{"formula": "GeSi4C5", "sg": "I-4, tetragonal", "xc": "the study of doping limits (r2SCAN+rVV10, against HSE06's band edges)", "p-type pinning level E_pin − E_VBM [eV]": -0.48, "upper limit of the Fermi level under n-type doping, measured down from the CBM [eV]": -1.76, "larger of the n-type and p-type doping limits [eV]": -0.48}
{"formula": "Ba2O3", "sg": "I4_1/amd, tetragonal", "xc": "the study of doping limits (r2SCAN, against HSE06's band edges)", "p-type pinning level E_pin − E_VBM [eV]": 0.32, "upper limit of the Fermi level under n-type doping, measured down from the CBM [eV]": 1.74}
{"formula": "SnNaKS3", "sg": "Pnma, orthorhombic", "xc": "the study of doping limits (r2SCAN, against HSE06's band edges)", "p-type pinning level E_pin − E_VBM [eV]": 0.95, "upper limit of the Fermi level under n-type doping, measured down from the CBM [eV]": -0.37, "larger of the n-type and p-type doping limits [eV]": 0.95}
{"formula": "Pt3PdAs5P3", "sg": "R3, rhombohedral", "xc": "the study of doping limits (r2SCAN, against HSE06's band edges)", "p-type pinning level E_pin − E_VBM [eV]": -0.76}
{"formula": "Cu3Mg2VO6", "sg": "C2/m", "xc": "the study of doping limits (r2SCAN+rVV10, against HSE06's band edges)", "p-type pinning level E_pin − E_VBM [eV]": 0.19, "upper limit of the Fermi level under n-type doping, measured down from the CBM [eV]": -0.21}
{"formula": "In3Mg2AgLi2S8", "sg": "P-4, tetragonal", "xc": "the study of doping limits (r2SCAN, against HSE06's band edges)", "p-type pinning level E_pin − E_VBM [eV]": 1.02, "upper limit of the Fermi level under n-type doping, measured down from the CBM [eV]": 0.60, "lower of the n-type and p-type doping limits [eV]": 0.60}
{"formula": "CaCsSb", "sg": "P4/nmm, tetragonal", "xc": "the study of doping limits (r2SCAN+rVV10, against HSE06's band edges)", "p-type pinning level E_pin − E_VBM [eV]": 0.00, "upper limit of the Fermi level under n-type doping, measured down from the CBM [eV]": -0.45}
{"formula": "B2AsP", "sg": "P-4m2, tetragonal", "xc": "the study of doping limits (r2SCAN+rVV10, against HSE06's band edges)", "p-type pinning level E_pin − E_VBM [eV]": -1.03, "upper limit of the Fermi level under n-type doping, measured down from the CBM [eV]": -0.32}
{"formula": "half-Heusler PtScSb", "xc": "the study of doping limits (r2SCAN, against HSE06's band edges)", "p-type pinning level E_pin − E_VBM [eV]": -1.30, "upper limit of the Fermi level under n-type doping, measured down from the CBM [eV]": -0.15}
{"formula": "tellurium(VI) oxide", "sg": "Im-3, cubic", "xc": "the study of doping limits (r2SCAN, against HSE06's band edges)", "p-type pinning level E_pin − E_VBM [eV]": 1.24, "upper limit of the Fermi level under n-type doping, measured down from the CBM [eV]": -2.13}
{"formula": "CuAl5TeS7", "sg": "P-3m1", "xc": "the study of doping limits (r2SCAN+rVV10, against HSE06's band edges)", "p-type pinning level E_pin − E_VBM [eV]": 1.06, "upper limit of the Fermi level under n-type doping, measured down from the CBM [eV]": 0.27, "lower of the n-type and p-type doping limits [eV]": 0.27}
{"formula": "Sr3Ca4O9", "sg": "I4/mmm, tetragonal", "xc": "the study of doping limits (r2SCAN, against HSE06's band edges)", "p-type pinning level E_pin − E_VBM [eV]": -0.06}
{"formula": "SnGeSi8", "sg": "Cm, monoclinic", "xc": "the study of doping limits (r2SCAN, against HSE06's band edges)", "p-type pinning level E_pin − E_VBM [eV]": -1.62, "upper limit of the Fermi level under n-type doping, measured down from the CBM [eV]": -0.82}
{"formula": "TaLi3Se4", "sg": "P-43m, cubic", "xc": "the study of doping limits (r2SCAN+rVV10, against HSE06's band edges)", "p-type pinning level E_pin − E_VBM [eV]": 1.03, "upper limit of the Fermi level under n-type doping, measured down from the CBM [eV]": 0.94, "lower of the n-type and p-type doping limits [eV]": 0.94}
{"formula": "Cd2SbN3", "sg": "Cmc2_1, orthorhombic", "xc": "the study of doping limits (r2SCAN+rVV10, against HSE06's band edges)", "p-type pinning level E_pin − E_VBM [eV]": 1.37, "upper limit of the Fermi level under n-type doping, measured down from the CBM [eV]": -1.94}
{"formula": "rock-salt barium monosulfide", "sg": "Fm-3m, cubic", "xc": "the study of doping limits (r2SCAN+rVV10, against HSE06's band edges)", "p-type pinning level E_pin − E_VBM [eV]": -0.17, "upper limit of the Fermi level under n-type doping, measured down from the CBM [eV]": -1.64}